{"compound": "SrAc2H4S2", "space_group": "#139", "system": "for T = 600 K", "method": "r2SCAN", "lattice thermal conductivity [W m-1 K-1]": 3.4, "lattice thermal conductivity without isotope scattering [W m-1 K-1]": 3.4, "phonon thermal conductivity for a grain size of 100 nm [W m-1 K-1]": 2.5, "lattice thermal diffusivity [mm²/s]": 1.8, "isochoric volumetric heat capacity [MJ/(m³ K)]": 1.89, "heat-capacity-weighted relative anharmonic linewidth (% of phonon frequency)": 7.2}
{"compound": "GdMnGe2O7", "space_group": "#67", "system": "for T = 300 K", "method": "r²SCAN+U", "median mean free path of heat carriers [nm]": 50, "median heat-carrier speed [km s⁻¹]": 3.0, "median relaxation time of heat-carrying phonons [ps]": 16}
{"compound": "ZrP2S6", "space_group": "#84", "method": "r2SCAN", "rms vibrational amplitude of zirconium along a single axis at T = 298 K [angstrom]": 0.106, "rms vibrational amplitude of phosphorus along a single axis at T = 298 K [angstrom]": 0.106, "rms vibrational amplitude of sulfur along a single axis at T = 298 K [angstrom]": 0.128}
{"compound": "WOF3", "space_group": "#19", "method": "r²SCAN+U and HSE06", "ε_s": 8.8}
{"compound": "Er2OS2", "space_group": "#14", "system": "for T = 600 K", "method": "r2SCAN", "lattice thermal conductivity [W m-1 K-1]": 2.0, "lattice thermal conductivity without isotope scattering [W m-1 K-1]": 2.0, "phonon thermal conductivity for a grain size of 100 nm [W m-1 K-1]": 1.6, "lattice thermal diffusivity [mm²/s]": 0.91, "isochoric volumetric heat capacity [MJ/(m³ K)]": 2.15, "heat-capacity-weighted relative anharmonic linewidth (% of phonon frequency)": 3.4}
{"compound": "CaGeIrO6", "space_group": "#163", "method": "r2SCAN", "centroid of the Ca-projected phonon DOS [cm-1]": 200, "centroid of the Ge-projected phonon DOS [cm-1]": 259, "centroid of the Ir-projected phonon DOS [cm-1]": 203, "centroid of the O-projected phonon DOS [cm-1]": 472}
{"compound": "beta-AgAlO2", "method": "r²SCAN + SOC", "remark": "The undoped crystal's own electrons and holes change the coefficient by 10 μV/K or more up to 10¹⁸ per cm³ at 900 K, and the second set's often at heavier doping and lower temperature too. Those values hang on the gap, and on giving electrons and holes the same relaxation time. r2SCAN usually makes a gap too narrow. HSE06 gives these bands a gap of 2.35 eV", "Seebeck tensor component S_aa at 900 K without doping [μV K⁻¹]": -674, "Seebeck tensor component S_bb at 900 K without doping [μV K⁻¹]": -654, "undoped c-axis Seebeck coefficient at 900 K [μV K⁻¹]": -612}
{"compound": "zinc-blende BeSe", "space_group": "F-43m", "system": "Se 3d5/2 core level", "method": "HSE06", "binding energy with respect to the top of the valence band [eV]": 52.83}
{"compound": "defect zinc-blende Si3P4", "method": "r2SCAN", "rms vibrational amplitude of silicon along a single axis at T = 298 K [angstrom]": 0.077, "rms vibrational amplitude of phosphorus along a single axis at T = 298 K [angstrom]": 0.080}
{"compound": "Nb2TeS3", "space_group": "#6", "method": "r²SCAN+rVV10", "centroid of the Nb-projected phonon DOS [cm-1]": 184, "centroid of the Te-projected phonon DOS [cm-1]": 124, "centroid of the S-projected phonon DOS [cm-1]": 272}
{"compound": "half-Heusler TiCoAs", "space_group": "#216", "method": "r2SCAN", "C11 [GPa]": 306, "C12 [GPa]": 113, "C44 [GPa]": 103}
{"compound": "Mg2Te3O8", "space_group": "#15", "system": "for T = 600 K", "method": "r2SCAN", "lattice thermal conductivity [W m-1 K-1]": 1.8, "lattice thermal conductivity without isotope scattering [W m-1 K-1]": 1.8, "phonon thermal conductivity for a grain size of 100 nm [W m-1 K-1]": 1.6, "lattice thermal diffusivity [mm²/s]": 0.70, "isochoric volumetric heat capacity [MJ/(m³ K)]": 2.62, "heat-capacity-weighted relative anharmonic linewidth (% of phonon frequency)": 5.2}
{"compound": "Rh3InSnSe2", "space_group": "#166", "system": "free holes", "method": "HSE06 + SOC", "Seebeck coefficient α for a doping density of 1e+18/cm³ at 300 K [μV K⁻¹]": -19, "Seebeck coefficient α for a doping density of 1e+19/cm³ at 300 K [μV K⁻¹]": -19, "Seebeck coefficient α for a doping density of 1e+20/cm³ at 300 K [μV K⁻¹]": -17, "Seebeck coefficient α for a doping density of 1e+21/cm³ at 300 K [μV K⁻¹]": 19}
{"compound": "Sc2O2Se", "space_group": "#194", "method": "r2SCAN", "rms vibrational amplitude of scandium along a single axis at T = 298 K [angstrom]": 0.066, "rms vibrational amplitude of oxygen along a single axis at T = 298 K [angstrom]": 0.073, "rms vibrational amplitude of selenium along a single axis at T = 298 K [angstrom]": 0.068}
{"compound": "elpasolite Rb2NaFeF6", "system": "for T = 300 K", "method": "r²SCAN+U", "median mean free path of heat carriers [nm]": 15, "median heat-carrier speed [km s⁻¹]": 2.4, "median relaxation time of heat-carrying phonons [ps]": 5.8}
{"compound": "Y3AlS6", "space_group": "#36", "method": "r2SCAN", "remark": "signs depend on the cell's orientation", "second-order NLO tensor element d33 [pm/V]": -7.01, "second-order NLO tensor element d31 [pm/V]": 4.21, "second-order NLO tensor element d32 [pm/V]": 3.99}